formula, system, method, remark, result
protonolysis channel of the gas-phase MoBr4 + (CH3)3CNH2 reaction leading to Mo((CH3)3CNH)Br3 + HBr, -, PW6B95-D3(BJ)//ωB97X-D3(BJ), the same calculation in ωB97M-V missed its lab check on activation energies, "TS enthalpy relative to isolated reactants (triplet surface, T = 298 K) 38.8 kJ mol⁻¹"
gas-phase protolysis Ni(CH2CHCH2)Cp + CH3SH → Ni(CH2CHCH2)(CH3S) + CpH, -, ωB97M-V//ωB97X-D3(BJ), "this method missed its lab check on activation energies; the saddle lies below the separated products; part of the path wasn't followed, so the barrier may be higher", enthalpy of the singlet transition state relative to the separated reactants at 298 K 63.4 kJ mol⁻¹
gas-phase abstraction Ru(acac)3 + OH → Ru(CH3C(O)CHC(CH2)O)(acac)2 + H2O, acac: acetylacetonate, r2SCAN-D4//ωB97X-D3(BJ), the same calculation in ωB97M-V missed its lab check on activation energies, "TS enthalpy relative to isolated reactants (triplet surface, T = 298 K) -49.4 kJ mol⁻¹"
vapor-phase conversion of Co(CH2CHCH2)(CO)2 and N2O to CoO(CH2CHCH2)(CO)2 and N2 via oxygen transfer, -, PW6B95-D3(BJ)//ωB97X-D3(BJ), the same calculation in ωB97M-V missed its lab check on activation energies; a far lower saddle may exist, "TS enthalpy relative to isolated reactants (triplet surface, T = 298 K) 113.3 kJ mol⁻¹"
the gas-phase reaction Hf(MeCp)2(CH3)2 + SiF(OH)(OSiH3)2 → Hf(OSiF(OSiH3)2)(MeCp)(CH3)2 + MeCpH, second reactant: a molecular model of a silanol beside a fluoride; surface modeled: silica; MeCpH: 1-methylcyclopentadiene, PW6B95-D3(BJ)//ωB97X-D3(BJ), "not checked against measurements; part of the path wasn't followed, so the barrier may be higher", enthalpy of the singlet transition state relative to the separated reactants at 298 K 50.1 kJ mol⁻¹
the gas-phase protolysis PtH(CH3)2Cp + H2 → PtH2(CH3)Cp + CH4, -, r2SCAN-D4//ωB97X-D3(BJ), "the same calculation in ωB97M-V missed its lab check on activation energies; part of the path wasn't followed, so the barrier may be higher", enthalpy of the singlet transition state relative to the separated reactants at 298 K 165.6 kJ mol⁻¹
gas-phase reaction WCl5F + HF → WCl4F2 + HCl, -, CCSD(T)//ωB97X-D3(BJ), "the same calculation in ωB97M-V missed its lab check on activation energies; its basis overbinds saddles with such heavy atoms, so the barrier is probably too low", enthalpy of the singlet transition state relative to the separated reactants at 298 K 78.4 kJ mol⁻¹
the gas-phase reaction Hf(CH3CH(CH3)O)4 + SiH3NHSiH3 → Hf(CH3CH(CH3)O)3(N(SiH3)2) + CH3CH(CH3)OH, second reactant: a molecular model of an imide bridge; surface modeled: silicon nitride, ωB97M-V//ωB97X-D3(BJ), not checked against measurements; the saddle lies below the separated products, enthalpy of the singlet transition state relative to the separated reactants at 298 K -5.5 kJ mol⁻¹
exchange reaction SiH2(CH3)2(g) + AlH3(g) → SiH3CH3(g) + AlH2(CH3)(g), -, ωB97M-V//ωB97X-D3(BJ), not checked against measurements, enthalpy of the singlet transition state relative to the separated reactants at 298 K 83.3 kJ mol⁻¹
addition channel of the gas-phase MoO2Br2 + HBr reaction leading to MoO(OH)Br3, -, ωB97M-V//ωB97X-D3(BJ), "not checked against measurements; part of the path wasn't followed, so the barrier may be higher", enthalpy of the singlet transition state relative to the separated reactants at 298 K 60.0 kJ mol⁻¹
the gas-phase oxidative addition IrH(CO)3 + CH3CH2I → IrH(C2H5)I(CO)3, -, r2SCAN-D4//ωB97X-D3(BJ), the same calculation in ωB97M-V missed its lab check on activation energies; backside and radical paths weren't searched, enthalpy of the singlet transition state relative to the separated reactants at 298 K 86.1 kJ mol⁻¹
gas-phase reaction Ta(CH3)3Cl2 + N2H4 → Ta(NH2NH)(CH3)2Cl2 + CH4, -, ωB97M-V//ωB97X-D3(BJ), this method missed its lab check on activation energies, enthalpy of the singlet transition state relative to the separated reactants at 298 K 17.0 kJ mol⁻¹
"Rh(C2H4)(acac) + CH3OH → RhH(C2H4)(CH3O)(acac) (gas phase, oxidative addition)", acac: acetylacetonate, PBE0-D3(BJ)//ωB97X-D3(BJ), the same calculation in ωB97M-V missed its lab check on activation energies, enthalpy of the singlet transition state relative to the separated reactants at 298 K 4.1 kJ mol⁻¹
gas-phase reaction Al(CH3)2Cl + HBr → Al(CH3)BrCl + CH4, -, ωB97M-V//ωB97X-D3(BJ), this method missed its lab check on activation energies, enthalpy of the singlet transition state relative to the separated reactants at 298 K 9.3 kJ mol⁻¹
gas-phase reaction SiF4 + HBr → SiBrF3 + HF, -, PBE0-D3(BJ)//ωB97X-D3(BJ), the same calculation in ωB97M-V missed its lab check on activation energies, enthalpy of the singlet transition state relative to the separated reactants at 298 K 148.7 kJ mol⁻¹
the gas-phase protolysis Al(CH3CH(CH3)O)(CH3)2 + PH3 → Al(CH3)2(PH2) + CH3CH(CH3)OH, -, ωB97M-V//ωB97X-D3(BJ), this method missed its lab check on activation energies; the saddle lies below the separated products, enthalpy of the singlet transition state relative to the separated reactants at 298 K 71.6 kJ mol⁻¹